Within RPBE, Si-terminated NiSi₂(111)/Si-terminated 3C-SiC(111) coincidence interface with S on the Ni site (one solute atom per 1.13 nm², matched at 9:13 surface cells, rotated by 13.9°, SiC strained by 2.9% and 2.9%) (remark: not checked against measurements; an idealized interface, with no sites tried inside the SiC; the solute relaxes over 1 Å off that site) is found to have a segregation energy from a substitutional site in bulk NiSi2 (negative if bound) (most stable site) of -1.91 eV.
Mn at the Ga position in zinc blende GaAs (F4̄3m) (charge -1, spin 5/2, about Td symmetry, nucleus: Mn with 4 As at 2.51 Å, part of the defect and with the most spin) was studied in PBEsol on HSE06 geometries (remark: not checked against measurements), where its quadrupole coupling eQVzz/h of ⁵⁵Mn equals 0.00 MHz.
Within PBEsol on r2SCAN geometries, Ca at the Ta position in hexagonal TaB₂ (P6/mmm) (remark: not checked against measurements) is found to have a solution energy (against bulk Ca and bulk Ta) of 0.34 eV.
A free-standing 0.47 nm thick (110) film of TaN (Fm-3m) (3 atomic layers) was studied in r2SCAN meta-GGA (remark: magnetic here, unlike the bulk, perhaps spuriously; functionals differ widely on its moments; another spin state competes), where its largest atomic magnetic moment equals 0.12 μB, its lowest atomic magnetic moment (negative if opposed to the largest) equals 0.00 μB and its net sum of the atomic magnetic moments (per 6-atom cell) equals 0.24 μB.